DFT results

r2SCAN+SOC run on TiAl3 (space group I4/mmm) finished: DOS near E_F (about ±0.4 eV) = 0.356 states/eV per atom
DFT (r2SCAN) run on MgLaCu2Ga2 intermetallic (space group #164), (11-20) face, film 8.5 angstroms in thickness finished: E_vac − E_F = 3.82 eV
DFT (PBEsol) run on thallium zinc tin selenide (Tl2ZnSnSe4) (space group #121), (100) face, film 8.0 angstroms in thickness finished: ionization energy = 5.74 eV
DFT (r2SCAN) run on strontium palladium silver arsenide (SrPdAgAs2) (space group #129), (100) face, film 6.6 angstroms in thickness finished: E_surf = 0.89 J/m^2
DFT (r2SCAN) run on CdHg5Te6 (space group P3m1), neutral Te vacancy (site 4 of 6), 36-atom cell finished: mean outward NN displacement Δr around the defect = -0.132 Å, greatest distance moved by any host atom = 2.467 Å
hybrid DFT (HSE06) run on iron boride (Fe3B4) (space group #71), C replacing B (CB) (9-fold site), 1 in every 20 substituted finished: DOS near E_F (about ±0.4 eV) = 0.212 states/eV per atom, spin polarization near E_F = -42.50 %, cell spin magnetic moment = 45.83 μB, largest atomic spin magnetic moment = 3.338 μB
DFT (PBEsol) run on Hf2RhAu3 intermetallic (space group #99), (110) face, film 7.4 angstroms in thickness finished: DOS near E_F (about ±0.2 eV) = 0.593 states/eV per atom
hybrid DFT (HSE06) run on ZnTa2O6 (space group P42/mnm), Ge substituting for Zn, 1 in 4 finished: substitutional energy = 2.17 eV
HSEsol run on Sc4TiN5 (space group I4/mmm), (110) surface, 6.6 Å film finished: theoretical band gap = 0.00 eV
DFT-LDA run on barium orthogermanate (Ba2GeO4) (space group #139) (remark: doubtful: it includes the strain energy of another functional's geometry) finished: enthalpy of formation = -2.77 eV/atom
DFT (r2SCAN) run on Mg2RuGa intermetallic (space group #194), (10-10) face, film 7.5 angstroms in thickness finished: E_surf = 1.54 J/m^2
HSE12s run on indium germanate (In2Ge2O7) (space group #227), Rh replacing Ge (RhGe), 1 in every 8 substituted (remark: doubtful) finished: theoretical largest eigenvalue gap in the neighborhood of the Fermi level = 2.182 eV; vs measured: undoped In2Ge2O7 (C2/m): band gap 4.43 eV
DFT-LDA run on SrPt4Ga2Al (space group R-3m) finished: DOS near E_F (about ±0.4 eV) = 0.375 states/eV per atom
hybrid DFT (HSE06) run on IrBiSe (space group P213) finished: unit-cell parameter a = 6.303 Å, crystallographic density D_x = 12.73 g/cm³, avg. NN distance r_NN = 2.593 Å, minimum interatomic distance = 2.546 Å; vs measured: a = 6.29 Å (pyrite type, 298 K, ordered), density 12.82 g/cm³ (pyrite type, 298 K, ordered, X-ray density)
DD-r2SCANH run on cadmium tantalum niobium oxide (Cd2TaNbO7) (space group #8) finished: lowest photon energy hν with α ≥ 10 μm⁻¹ = 6.245 eV, optical reflectance for 589 nm light = 8.951 %, index of refraction at 589 nm = 1.854, extinction coefficient k at 589 nm = 0.000, index of refraction at 193 nm = 2.508, extinction coefficient k at 193 nm = 0.286
BEEF-vdW run on Sc4SnN2S (space group P-6m2) finished: DOS near E_F (about ±0.4 eV) = 0.359 states/eV per atom